We ran r2SCAN meta-GGA on Na2ZnSiTe4 in I-42m and found that its shear modulus μ is 8 GPa and its E-modulus is 22 GPa.